Simulation summary

- twin boundary on (41-52) in WC-type TaN: r²SCAN (remark: not checked against measurements; a lower structure may exist) grain boundary formation energy 3.314 J/m2, BFV (boundary free volume per unit area) 0.60 Å
- Σ19 [1-10] symmetric tilt GB with boundary plane (116) in BCC Fe: RPBE (remark: the same calculation in r2SCAN missed its lab check) grain boundary formation energy 1.447 J/m2
- Σ5 [001] (110)/(7-10) asymmetrical tilt grain boundary in face-centered cubic iridium: RPBE (remark: the same calculation in r2SCAN missed its lab check) grain boundary formation energy 1.673 J/m2
- Σ75 (7-51)[11-2] symmetric tilt grain boundary in CsCl-type RhAl: r²SCAN (remark: not checked against measurements) GBE 1.647 J/m2, area-normalized excess volume 0.42 Å
- Σ13 (320)[001] symmetric tilt grain boundary in rock-salt TiC: r²SCAN (remark: not checked against measurements) GBE 2.464 J/m2, area-normalized excess volume 0.14 Å
- Σ3 (110) twist grain boundary in rock-salt MgO: HSE (remark: not checked against measurements) grain boundary formation energy 2.432 J/m2
- the (116)[1-10] symmetric tilt grain boundary in C11b MoSi2: GGA-PBEsol (remark: not checked against measurements) grain boundary formation energy 1.183 J/m2
- asymmetric 54.0° grain boundary (-2 -11 8)/(-4 -1 2) (Σ63) in fcc Cu: RPBE (remark: not checked against measurements) GBE 0.79 J/m2